optB88-vdW//rev-vdW-DF2 run on reaction Ti(N(CH3)2)2Cl2* → Ti(N(CH3)2)2Cl* + Cl* on Al-terminated Al3Ti(110) precovered with 5.0 C2H5 per nm², 1.4 nm² cell (remark: the same calculation in rev-vdW-DF2 missed its lab check on clean surfaces' barriers; only an estimate, as no saddle converged; it binds differently on the clean surface) finished: change in apparent activation energy relative to the clean surface, both measured from the gas phase = 1.97 eV
r2SCAN+rVV10//rev-vdW-DF2 run on AlH(CH3)2* → AlH(CH3)* + CH3* on CH3-precovered (7.8 nm⁻²) Al/Ir-terminated IrAl(110), 1.02 nm² cell (remark: the same calculation in rev-vdW-DF2 missed its lab check on clean surfaces' barriers; the saddle has no imaginary mode on a rigid slab; the surface itself rearranges; the layer rearranges into a higher form than its reference, and a lower one may exist; the clean surface was searched harder than the layer; it binds differently on the clean surface) finished: change in apparent activation energy relative to the clean surface, both measured from the gas phase = 3.99 eV
optB88-vdW//rev-vdW-DF2 run on SiH3CH3* → CH3* + SiH3* on the (111) face of NiSi, Ni/Si-terminated, with 1.7 CH2CHCH2 nm⁻² preadsorbed, 1.16 nm² cell (remark: the same calculation in rev-vdW-DF2 missed its lab check on clean surfaces' barriers; the clean surface was searched harder than the layer; it binds differently on the clean surface) finished: change in apparent activation energy relative to the clean surface, both measured from the gas phase = -0.32 eV
optB88-vdW//rev-vdW-DF2 run on reaction Co(iPr-amd)2* → Co(CH3CH(CH2)NC(CH3)NCH(CH3)CH3)(iPr-amd)* + H* on Co/Si-terminated CoSi(100) precovered with 20.5 Co per nm², 1.56 nm² cell, iPr-amd: N,N'-diisopropylacetamidinate (remark: the same calculation in rev-vdW-DF2 missed its lab check on clean surfaces' barriers; the clean surface was searched harder than the layer) finished: change in apparent activation energy relative to the clean surface, both measured from the gas phase = -0.52 eV
RPBE//rev-vdW-DF2 run on decomposition of surface-bound SiCl4 to surface-bound SiCl3 and Cl on Si-terminated Mo3Si(110) bearing an Cl precoverage of 4.4 per nm², 1.35 nm² cell (remark: DFT didn't follow the whole path; it binds differently on the clean surface; the clean surface's value is doubtful) finished: change in apparent activation energy relative to the clean surface, both measured from the gas phase = 0.17 eV
r2SCAN+rVV10//rev-vdW-DF2 run on the reaction Ru(CH3)Cp(CO)2* → Ru(CH3)(CO)2* + (Cp)* on Ru(0001) precovered with 10.1 H per nm², 1.59 nm² cell (remark: the same calculation in rev-vdW-DF2 missed its lab check on clean surfaces' barriers; the search may have missed a lower arrangement of the layer; DFT didn't follow the whole path; the clean surface's value is doubtful; it binds differently on the clean surface) finished: change in apparent activation energy relative to the clean surface, both measured from the gas phase = 0.41 eV
rev-vdW-DF2 run on dissociation step *RhH(CO)4 → *RhH(CO)3 + *CO on H/Rh(111) with 9.9 H atoms per nm² already on the surface, 1.01 nm² cell (remark: this method missed its lab check on clean surfaces' barriers; the clean surface was searched harder than the layer) finished: change in apparent activation energy relative to the clean surface, both measured from the gas phase = 0.02 eV
r2SCAN+rVV10//rev-vdW-DF2 run on elementary step SiH3N(CH3)2* ⟶ N(CH3)2* + SiH3* on TaSi2(10-12) (Si termination) precovered with 7.9 CH3/nm², 1.53 nm² cell (remark: the same calculation in rev-vdW-DF2 missed its lab check on clean surfaces' barriers; the layer has a lower arrangement that the search missed; the saddle has no imaginary mode on a rigid slab; the surface itself rearranges; the layer rearranges into a higher form than its reference, and a lower one may exist; it binds differently on the clean surface) finished: change in apparent activation energy relative to the clean surface, both measured from the gas phase = 2.45 eV